Calculated properties

Q: What does r2SCAN+U give for cobalt(III) fluoride (CoF3) (C2221, #20)?
A: The density is 4.25 g/cm3 and the energy relative to the most stable decomposition products is 14 meV atom⁻¹.
In the lab, CoF3 (hexagonal, R-3c) shows a density of 3.88 g/cm³.

Q: What does GGA-PBE give for Nb4O3 (Pm-3m, #221)?
A: The density is 8.16 g/cm3, the energy relative to the most stable decomposition products is 452 meV atom⁻¹, the atomisation energy per atom is 6.61 eV/atom and the D(EF) is 0.51 per eV per atom.